Calculated properties

rutile stannic oxide (P4$_2$/mnm, no. 136), Ar diffusing interstitially, path: the lowest for long-range travel along one line, charge 0 by r2SCAN (remark: not checked against measurements) → migration barrier E$_m$ 0.25 eV, activation volume for migration (positive when the barrier increases with pressure) 1.2 Å^3, dE_m/dε for in-plane biaxial strain, (001) plane (ε > 0 in tension) -26 meV/%, minimum strain derivative of the migration barrier over orientations, uniaxial stress along [100] (tensile strain positive) -9 meV/%, (∂E$_m$/∂ε)_max over orientations, uniaxial stress along [100], tension positive -1 meV/%
cubic calcium fluoride, Ag diffusing interstitially, path: the lowest for long-range travel, charge +1 by HSE06 (remark: depends on the cell's size; an unconfirmed saddle; not checked against measurements) → migration barrier E$_m$ 2.03 eV, activation volume for migration (positive when the barrier increases with pressure) 12.7 Å^3, minimum ∂E$_m$/∂ε$_{biax}$ over orientations, (001) plane, tensile strain positive -114 meV/%, dE_m/dε for in-plane biaxial strain, (001) plane (ε > 0 in tension, max. over orientations) -65 meV/%, minimum strain derivative of the migration barrier over orientations, uniaxial stress along [110] (tensile strain positive) -116 meV/%, (∂E$_m$/∂ε)_max over orientations, uniaxial stress along [110], tension positive 82 meV/%
diffusion of the pair of substitutional As and a vacancy on Si sites along the (011) twin boundary in C54 TiSi2, axes labelled shortest to longest as a, b, c by PBEsol (remark: not checked against measurements) → migration barrier E$_m$, [100] direction 1.35 eV, migration barrier E$_m$, [01-1] direction 1.27 eV, lowest-direction migration energy relative to bulk 0.49 eV, migration barrier in the easiest direction minus the bulk's, plus the segregation energy -0.12 eV
diffusion of the pair of substitutional As and a vacancy on Si sites along the Σ3 (112)[1-10] symmetric tilt grain boundary in diamond-cubic Si, charge state 0 by PBEsol (remark: not checked against measurements) → migration barrier E$_m$, [1-10] direction 1.79 eV, migration barrier E$_m$, [11-1] direction 1.79 eV, lowest-direction migration energy relative to bulk 0.82 eV, migration barrier in the easiest direction minus the bulk's, plus the segregation energy 0.16 eV
platinum dialuminide (Fm-3m, no. 225), Be diffusing by the vacancy mechanism, on the Al sublattice, in a pair with one Al vacancy by RPBE on r²SCAN geometries (remark: not checked against measurements; activation energies built on it missed their lab check) → migration barrier in all three dimensions 0.82 eV, highest saddle-point energy for solute jumps, relative to the most stable solute–vacancy pair 0.82 eV
Ta$_4$N$_3$ (I4/mmm, no. 139), Ni diffusing interstitially, NaCl-derived structure with ordered structural vacancies by optB86b-vdW on r²SCAN geometries (remark: not checked against measurements; a lower path may be missing) → in-plane migration barrier, (001) plane 4.17 eV, upper bound on the migration barrier for three-dimensional diffusion 4.39 eV, highest saddle-point energy along the Ni diffusion path relative to bulk Ni 6.34 eV
ZrSi2 (Cmcm), Ru migration by the interstitial mechanism, axes c < a < b by PBEsol on r²SCAN geometries (remark: not checked against measurements) → activation energy for migration in the [100] direction 3.49 eV, upper bound on the migration barrier within the (010) plane 3.59 eV, upper bound on the migration barrier for three-dimensional diffusion 5.88 eV, highest saddle-point energy along the Ru diffusion path relative to bulk Ru 2.82 eV
zirconium mononitride (Fm-3m, no. 225), Cd diffusing by the vacancy mechanism, on the Zr sublattice, in a pair with one Zr vacancy by PBEsol on r²SCAN geometries (remark: not checked against measurements; activation energies built on it missed their lab check) → migration barrier in all three dimensions 4.09 eV, highest saddle-point energy for solute jumps, relative to the most stable solute–vacancy pair 1.14 eV